Computed values

crystal, symmetry, experimental value, functional, shear modulus of elasticity [GPa], elastic modulus (E) [GPa]
IrSi2, "Fm-3m, #225", -, r2SCAN meta-GGA, 28, 81
Pt3CuAg2, "R-3m, #166", -, r2SCAN meta-GGA, 63, 169
Tl4Ag3AuTi2Te8, "P222, #16", -, r2SCAN+rVV10, 6, 16
Ba4Cu3O6(O2), "R3m, #160", -, r2SCAN+U, 45, 118
Cs2Mg2PtTiSb2O12, "P-1, #2", -, r2SCAN meta-GGA, 34, 89
Sr4Ti3GeO12, "R-3m, #166", -, r2SCAN meta-GGA, 124, 306
Ca2Ni9B, "P6/mmm, #191", -, r2SCAN meta-GGA, 70, 181
alpha-elemental magnesium, -, "shear modulus = 16.7 GPa (polycrystal), Young's modulus = 45 GPa (soft)", GGA-PBEsol, 19, 49
NbS, I41md, -, r2SCAN+rVV10, 105, 268
SrZr4C4O, "P4/nmm, #129", -, r2SCAN meta-GGA, 119, 285
Ca2AsN3, "Cmc2_1, #36", -, r2SCAN meta-GGA, 50, 131
SrGaSbO, R3m, -, r2SCAN+rVV10, 34, 85
Ta16S31, "R3m, #160", -, r2SCAN meta-GGA, 22, 56
Ga2(SeO4)3 (gallium(III) selenate), "R-3, #148", -, r2SCAN meta-GGA, 34, 85
RhPt2, "Immm, #71", -, r2SCAN+rVV10, 103, 273
MnAl35ON35, "P3m1, #156", -, r2SCAN meta-GGA, 127, 316
UZrC2, "R-3m, #166", -, r2SCAN meta-GGA, 118, 287
LiSc4Zn5, C2/m, -, r2SCAN meta-GGA, 39, 98
ZnHfN2, "P3m1, #156", -, r2SCAN+rVV10, 93, 242
Sc3CO2, "Cmcm, #63", -, r2SCAN meta-GGA, 104, 258
YCo2Si2, I4/mmm, -, r2SCAN meta-GGA, 109, 266
Cu2HgSnTe2Se2, "C2, #5", -, r2SCAN+rVV10, 20, 55
BaPbScTaO6, "R3m, #160", -, r2SCAN meta-GGA, 78.5, 199
Na2ZnGeO4, "I-4, #82", -, r2SCAN meta-GGA, 26, 70
KHg4Ga5Se6S6, "P1, #1", -, r2SCAN meta-GGA, 17, 43
Ti4RuSe8, P-3m1, -, r2SCAN meta-GGA, 48, 117
inverse spinel nickel gallium oxide, "Imma, #74", -, r2SCAN+U+rVV10, 67, 181
Li2In5As3Te4, "I-4m2, #119", -, r2SCAN+rVV10, 17, 44
CuCrO4, Cmcm, -, r2SCAN+U, 40, 104
Zr3Ge2, P4/mbm, -, r2SCAN meta-GGA, 86, 211
Zn(SH)2, "Fdd2, #43", -, r2SCAN meta-GGA, 11, 26
CuBe3CoO5, "P6_3mc, #186", -, r2SCAN+U, 113, 289